{"formula": "NaInOSe", "sg": "Pmc21, no. 26", "xc": "r2SCAN meta-GGA", "EFG Vzz (Na) [×10²¹ V/m²]": -0.70, "EFG asymmetry parameter η at the Na site": 0.89, "magnitude of e²qQ/h at the Na site [MHz]": 1.75, "highest Na NQR frequency [MHz]": 0.982, "EFG Vzz (In) [×10²¹ V/m²]": -7.79, "EFG asymmetry parameter η at the In site": 0.14}
{"formula": "Sr8Y", "sg": "I4/mmm, no. 139", "xc": "r2SCAN meta-GGA", "bulk modulus K [GPa]": 14}
{"formula": "Ti3Ni3N", "sg": "Fd-3m, no. 227", "xc": "r2SCAN meta-GGA", "E_form [eV/atom]": -0.9}
{"formula": "Na2CuCdF6", "sg": "P21/c", "xc": "r2SCAN+U", "volume [Å³ per atom]": 13}